Simulation summary

- Ca<sub>2</sub>PbF<sub>6</sub> (space group P-3m1): PBEsol hole mass (harmonic mean over directions) 4.410 m_e, shear modulus (Hill average) 31.41 GPa, Young's modulus (Hill average) 83.46 GPa, elastic constant C11 115.3 GPa, elastic constant C12 60.32 GPa
- HfZrPb<sub>2</sub>O<sub>6</sub> (space group P4/mmm): PBE (remark: doubtful) hole mass (harmonic mean over directions) 1.691 m_e
- Sn<sub>3</sub>HfO<sub>8</sub> (space group C222), -0.75% biaxial strain in the (001) plane: mBJ (remark: doubtful) hole mass (harmonic mean over directions) 3.238 m_e
- Tl4SnS4 (space group P-43m): PBEsol hole mass (harmonic mean over directions) 0.442 m_e, shear modulus (Hill average) 3.97 GPa, Young's modulus (Hill average) 11.39 GPa, elastic constant C11 39.44 GPa, elastic constant C12 23.92 GPa
- Sc<sub>2</sub>MgGeO<sub>6</sub> (space group P2<sub>1</sub>/c), at 10 GPa: r2SCAN hole mass (harmonic mean over directions) 1.242 m_e
- CsNaClI (space group P4/mmm): PBEsol (remark: doubtful) hole mass (harmonic mean over directions) 1.035 m_e
- Zn<sub>4</sub>GeSiO<sub>8</sub> (space group I-4): PW91 (remark: doubtful) hole mass (harmonic mean over directions) 3.140 m_e
- potassium iodide (space group Pm-3m): PBE hole mass (harmonic mean over directions) 0.848 m_e
- Ga<sub>2</sub>InP<sub>3</sub> (space group I-4m2), +4.5% shear strain between [100] and [001]: PBEsol hole mass (harmonic mean over directions) 0.197 m_e, energy relative to the unstrained cell 7.719 meV/atom, shear stress 2.522 GPa
- Sr2HfTiO6 (space group Pmm2), +1.5% shear strain between [010] and [100]: SCAN (remark: doubtful) hole mass (harmonic mean over directions) 1.323 m_e
- Al<sub>2</sub>YLaO<sub>6</sub> (space group R32), -1.2% uniaxial strain along [0001]: revPBE hole mass (harmonic mean over directions) 0.985 m_e
- Ge<sub>4</sub>N<sub>4</sub>OS (space group Cm): LDA hole mass (harmonic mean over directions) 2.181 m_e